α-quartz SiO2 in P3221, Ge on Si's site next to a vacancy of Si, in its lowest form at each charge / DFT-r2SCAN (remark: depends on the cell's size; the supercell may bias an open shell's anisotropy; not checked against measurements) / rate of change of the formation energy with equibiaxial tensile strain in (001), charge -1, Fermi level at the top of the valence band 138 meV/% / strain sensitivity of the defect formation energy under [100] uniaxial tensile stress, signed minimum over orientations (q = -1, Fermi level at VBM) -53 meV/% / maximum strain derivative of the defect formation energy over orientations, uniaxial tension along [100], charge state -1, Fermi level at the VBM 249 meV/%